Calculated properties

formula & case & method & remark & result \\
\hline
W(110)-(2×1)-O (0.5 ML, threefold hollow sites) & MoOCl4 adsorbed, simulation cell cross-section 1.13 nm² & RPBE//r²SCAN+rVV10 & not checked against measurements; a structure isn't fully relaxed; includes a rearrangement of the surface & molecular adsorption energy (negative if bound) -0.16 eV \\
amorphous SiO2 with 4.1 OH per nm² & HfCl4 adsorbed on a full inhibitor layer of phenol (bound by phenol + OH* → C6H5O* + H2O; 4.1 per nm²), less one molecule per cell,, 1.45 nm² cell & HSE06-D3(BJ)//r²SCAN+rVV10 & not checked against measurements; one patch of a glass that a learned potential made; the slab has a lower form & molecular adsorption energy (negative if bound) -0.72 eV \\
H/Ru(0001) (θ = 1 ML, fcc hollows) & tricarbonyl(trimethylenemethane)ruthenium adsorbed, simulation cell cross-section 1.01 nm² & r²SCAN+rVV10 & - & closest approach of the molecule's O to any surface Ru atom 3.56 angstrom; Bader charge of the adsorbate -0.03 e \\
a-HfO$_2$ with an OH site density of 6.7 sites/nm² & Hf(NO3)4 adsorbed on a full inhibitor layer of butanethiol (bound by BuSH + OH* → C4H9S* + H2O; 3.3 per nm²), simulation cell cross-section 1.19 nm² & optB88-vdW//r²SCAN+rVV10 & not checked against measurements; includes a rearrangement of the surface; one patch of a glass that a learned potential made & molecular adsorption energy (negative if bound) -1.38 eV \\
clean (111) facet of Cu & reaction AlEt3 → AlEt2* + Et* (AlEt3 = triethylaluminium) at a full inhibitor layer of aniline (bound by aniline → C6H6N* + ½ H2; 5.4 per nm²), less one molecule per cell,, A = 1.48 nm², P = 10 Pa & transition-state theory on rev-vdW-DF2//r²SCAN+rVV10 & not checked against measurements; from a constrained structure, not a true saddle; the final products' energy is unknown; with estimated vibrations & log10 of the net turnover frequency in s⁻¹ at 150 °C, neglecting competing reactions -35.0; log10 of the net turnover frequency in s⁻¹ at 250 °C, neglecting competing reactions -28.7; log10 of the net turnover frequency in s⁻¹ at 350 °C, neglecting competing reactions -24.3 \\
clean (111) facet of Rh & MoCl5 adsorbed on a full inhibitor layer of aniline (bound by aniline → C6H6N* + ½ H2; 3.0 per nm²), less one molecule per cell,, A = 0.99 nm², P = 10 Pa & transition-state theory on rev-vdW-DF2//r²SCAN+rVV10 & not checked against measurements; its electronic state is in doubt; r2SCAN+rVV10's magnetism here may be an artefact; with estimated vibrations & log10 θ$_{mol}$,eq (fractional, non-reactive) at 400 °C 0.0 \\
hydroxylated wurtzite ZnO(0001), with 5.6 bridging OH per nm² & bis(ethylcyclopentadienyl)ruthenium adsorbed on a full inhibitor layer of (dimethylamino)trimethylsilane (bound by SiMe3(NMe2) + H* → SiC3H9* + C2H7N; 2.8 per nm²), 1.44 nm² cell, gas at 10 Pa & transition-state theory on HSE06-D3(BJ)//r²SCAN+rVV10 & not checked against measurements; the polar slab has an unscreened field; with estimated vibrations & log10 θ$_{mol}$,eq (fractional, non-reactive) at 250 °C -9.9 \\
clean (110) facet of Mo & H2 adsorbed on a full inhibitor layer of N,N-dimethylaniline (bound by PhNMe2 → C8H10N* + ½ H2; 2.0 per nm²), simulation cell cross-section 1.54 nm² & transition-state theory on optB88-vdW//r²SCAN+rVV10 & r2SCAN+rVV10 missed its lab check on layers' densities and losses & lg(k$_{des}$/s⁻¹), molecular desorption, T = 150 °C 12.2; lg(k$_{des}$/s⁻¹), molecular desorption, T = 250 °C 12.3; lg(k$_{des}$/s⁻¹), molecular desorption, T = 350 °C 12.2; lg(k$_{des}$/s⁻¹), molecular desorption, T = 450 °C 12.2 \\